{"formula": "amorphous SiO2 with 4.1 OH per nm²", "case": "reaction AlH3(NMe3) → AlH3* + NMe3 (AlH3(NMe3) = trihydrido(trimethylamine)aluminium) at a full inhibitor layer of (dimethylamino)trimethylsilane (bound by SiMe3(NMe2) + H* → SiC3H9* + C2H7N; 2.8 per nm²), 1.45 nm² cell", "xc": "rev-vdW-DF2//r2SCAN+rVV10", "remark": "not checked against measurements; from a constrained structure, not a true saddle; one patch of a glass that a learned potential made; the products lie above the transition state; the slab has a lower form", "saddle-point energy relative to the isolated reactants [eV]": 0.17, "inhibitor-induced shift in transition-state energy (inhibited minus uninhibited surface, each at its best site) [eV]": 0.41}
{"formula": "hydroxylated m-HfO2(-111) (2.3 terminal OH/nm², 2.3 bridging OH/nm²)", "case": "reaction O-H* + RuO4 → O-RuO3(OH)*, cell footprint 1.31 nm²", "xc": "optB88-vdW//r2SCAN+rVV10", "remark": "r2SCAN+rVV10 missed its lab check on barriers; a lower path may exist; the reference surface relaxed to a lower form; the surface rearranged as it relaxed", "saddle-point energy relative to the isolated reactants [eV]": -0.06}
{"formula": "bare Pt(111)", "case": "tetrakis(dimethylamido)hafnium adsorbed on a full inhibitor layer of acetic acid (bound by AcOH → C2H3O2* + ½ H2; 7.2 per nm²), 1.67 nm² cell", "xc": "r2SCAN+rVV10", "closest H···H contact between the adsorbed molecule and the inhibitor layer [Å]": 2.20, "Hf height of the precursor above the pristine layer's top heavy atom [Å]": 4.1, "Bader charge of the adsorbate [e]": 0.01}
{"formula": "bare W(110) surface", "case": "reaction [C2H6N]* + AlMe3 → Me* + [C2H6N]AlMe2 (AlMe3 = trimethylaluminium) at a full inhibitor layer of bis(dimethylamino)dimethylsilane (bound by SiMe2(NMe2)2 → SiC4H12N* + C2H6N*; 1.3 per nm²), 1.48 nm² supercell, gas pressure 10 Pa", "xc": "transition-state theory on optB88-vdW//r2SCAN+rVV10", "remark": "not checked against measurements; from a constrained structure, not a true saddle; the top may be a constrained point on the way into the layer; with estimated vibrations", "log10 of the net rate per site in s⁻¹ at 150 °C, ignoring competing reactions": -0.8, "log10 of the net rate per site in s⁻¹ at 250 °C, ignoring competing reactions": -1.1, "log10 of the net rate per site in s⁻¹ at 350 °C, ignoring competing reactions": -1.2}
{"formula": "bare Ru(0001) surface", "case": "reaction [C5H14NSi]* + Ta(NtBu)(NMe2)3 → NMe2* + [C5H14NSi]Ta(NtBu)(NMe2)2* (Ta(NtBu)(NMe2)3 = (tert-butylimido)tris(dimethylamido)tantalum) at a full inhibitor layer of (dimethylamino)trimethylsilane (bound by SiMe3(NMe2) → SiC5H14N* + ½ H2; 1.9 per nm²), cell footprint 1.57 nm²", "xc": "rev-vdW-DF2//r2SCAN+rVV10", "remark": "not checked against measurements; from a constrained structure, not a true saddle", "transition-state energy relative to the adsorbed state [eV]": 3.32}
{"formula": "bare TiN(100)", "case": "reaction [C3H3N2]* + Ru(EtCp)2 → EtCp* + [C3H3N2]Ru(EtCp)* (Ru(EtCp)2 = bis(ethylcyclopentadienyl)ruthenium) at a full inhibitor layer of imidazole (bound by imidazole → C3H3N2* + ½ H2; 3.9 per nm²), less one molecule per cell,, 1.78 nm² cell, gas at 10 Pa", "xc": "transition-state theory on r2SCAN+rVV10", "remark": "not checked against measurements; a lower path may exist; from a constrained structure, not a true saddle; the constraint may raise the top; with estimated vibrations", "activation energy of the reaction from the adsorbed state, from the local Arrhenius slope at 250 °C [eV]": 1.74, "log10(A / s⁻¹) for the reaction from the adsorbed state at 250 °C": 13.1, "log10 of the rate constant from the adsorbed state in s⁻¹ at 250 °C": -3.7, "log10(k_−1/s⁻¹) for the reverse step at 250 °C": 8.8, "log10 of the forward turnover frequency in s⁻¹ at 250 °C, neglecting the reverse reaction": -3.8}
{"formula": "a-Si2N2O with mixed termination (1.7 NH2 + 3.4 OH + 3.4 NH per nm²)", "case": "reaction N-H* + Ru(EtCp)2 → N-Ru(EtCp)* + EtCpH (Ru(EtCp)2 = bis(ethylcyclopentadienyl)ruthenium) at a full inhibitor layer of (dimethylamino)trimethylsilane (bound by SiMe3(NMe2) + H* → SiC3H9* + C2H7N; 2.5 per nm²), 1.18 nm² supercell, gas pressure 10 Pa", "xc": "transition-state theory on HSE06-D3(BJ)//r2SCAN+rVV10", "remark": "not checked against measurements; a higher saddle may lie on the way; from a constrained structure, not a true saddle; its edge-sharing tetrahedra may be unusually reactive; one patch of a glass that a learned potential made; the slab has a lower form; with estimated vibrations", "activation energy of the reaction from the adsorbed state, from the local Arrhenius slope at 250 °C [eV]": 3.58, "log10 of the rate constant from the adsorbed state in s⁻¹ at 250 °C": -21.7, "log10(k_−1/s⁻¹) for the reverse step at 250 °C": 10.4, "log10 of the reaction probability per surface collision at 250 °C": -34.2}
{"formula": "bare Cu(111) surface", "case": "tricarbonyl(1,3-cyclohexadiene)ruthenium adsorbed on a full inhibitor layer of pyridine (bound by pyridine → C5H4N* + ½ H2; 4.7 per nm²), less one molecule per cell,, 1.48 nm² supercell, gas pressure 10 Pa", "xc": "transition-state theory on rev-vdW-DF2//r2SCAN+rVV10", "remark": "not checked against measurements; with estimated vibrations", "log10 of the equilibrium fractional coverage by the intact molecule at 250 °C, ignoring reactions": -9.5}
{"formula": "clean c-TaN(100), distorted", "case": "pentakis(dimethylamido)tantalum adsorbed on a full inhibitor layer of aniline (bound by aniline → C6H6N* + ½ H2; 3.9 per nm²), less one molecule per cell,, cell footprint 1.54 nm²", "xc": "optB88-vdW//r2SCAN+rVV10", "remark": "not checked against measurements; its electronic state is in doubt; the ideal slab's distortion is peculiar to this cell", "molecular adsorption energy (negative if bound) [eV]": -1.29}
{"formula": "a-MoO3 surface (4.1 OH nm⁻²) representing the native oxide of molybdenum", "case": "reaction C6H6N* + H2 → aniline + H* at a full inhibitor layer of aniline (bound by aniline + OH* → C6H6N* + H2O; 2.7 per nm²), cell footprint 1.46 nm²", "xc": "r2SCAN+rVV10", "remark": "a structure isn't fully relaxed; one patch of a glass that a learned potential made", "H-Mo distance of the bond formed in the reaction, in the product geometry [Å]": 1.70}
{"formula": "hexagonal La2O3(0001) surface with a hydroxyl density of 10.0 OH/nm²", "case": "reaction Ru(dmbd)(CO)3 → RuC9H10O3* (in which the surface's O-H bond parts; Ru(dmbd)(CO)3 = tricarbonyl(2,3-dimethylbutadiene)ruthenium), cell footprint 1.20 nm²", "xc": "ωB97M-V//r2SCAN+rVV10", "remark": "r2SCAN+rVV10 missed its lab check on barriers; the slab has a lower form; the surface has many forms, and lower ones may exist", "transition-state energy relative to the adsorbed state [eV]": 0.76, "saddle-point energy relative to the isolated reactants [eV]": -0.10}
{"formula": "a-Al2O3 slab with 7.2 surface OH per nm²", "case": "reaction O-H* + MoCl5 → O-MoCl4* + HCl at a full inhibitor layer of octylphosphonic acid (bound by OctPO3H2 → OctPO3H2*; 4.5 per nm²), less one molecule per cell,, cell footprint 1.11 nm²", "xc": "rev-vdW-DF2//r2SCAN+rVV10", "remark": "not checked against measurements; a product has no bond to the surface, and might desorb; a surface atom is drawn up, over an unknown barrier; one patch of a glass that a learned potential made; the reference layer relaxed to a lower form; the slab has a lower form", "energy of the separated products relative to the separated reactants [eV]": -0.47}
{"formula": "bare Mo(110) surface", "case": "MoF6 adsorbed on a full inhibitor layer of (dimethylamino)trimethylsilane (bound by SiMe3(NMe2) → SiC5H14N* + ½ H2; 2.0 per nm²), less one molecule per cell,, cell footprint 1.54 nm²", "xc": "rev-vdW-DF2//r2SCAN+rVV10", "remark": "not checked against measurements", "molecular adsorption energy (negative if bound) [eV]": -3.16}
{"formula": "amorphous Si3N4 film surface with NH2 and NH site densities of 4.3 and 4.3 nm⁻², respectively", "case": "reaction [C9H21NO3Si]H* + Ru(EtCp)2 → [C9H21NO3Si]Ru(EtCp)* + EtCpH (Ru(EtCp)2 = bis(ethylcyclopentadienyl)ruthenium) at a full inhibitor layer of (3-aminopropyl)triethoxysilane (bound by APTES → SiC9H22NO3* + H*; 1.7 per nm²), cell footprint 1.16 nm²", "xc": "ωB97M-V//r2SCAN+rVV10", "remark": "not checked against measurements; a spectator ligand has slipped on or left its metal; an unconfirmed saddle; its edge-sharing tetrahedra may be unusually reactive; one patch of a glass that a learned potential made; the reference layer relaxed to a lower form; the slab has a lower form", "saddle-point energy relative to the isolated reactants [eV]": 3.24, "transition-state energy relative to the adsorbed state [eV]": 4.34}
{"formula": "hydroxylated monoclinic ZrO2(-111), with 4.5 bridging OH per nm², carrying the product of O-H* + MoOF4 → O-MoOF3* + HF", "case": "reaction MoOF3* + H2 → MoHF3(OH)*, 1.33 nm² cell", "xc": "optB88-vdW//r2SCAN+rVV10", "remark": "not checked against measurements", "saddle-point energy relative to the isolated reactants [eV]": 1.40, "reaction energy to the adsorbed products, relative to the separated reactants [eV]": 0.26}
{"formula": "bare NiSi(010), in the setting Pnma, whose b is the shortest axis", "case": "reaction MoO2Cl2 → MoOCl2* + O* at a full inhibitor layer of (dimethylamino)trimethylsilane (bound by SiMe3(NMe2) → SiC5H14N* + ½ H2; 0.9 per nm²), 1.13 nm² cell", "xc": "optB88-vdW//r2SCAN+rVV10", "remark": "not checked against measurements; from a constrained structure, not a true saddle; the slab has a lower form", "saddle-point energy relative to the isolated reactants [eV]": -2.50, "inhibitor-induced shift in transition-state energy (inhibited minus uninhibited surface, each at its best site) [eV]": -0.96}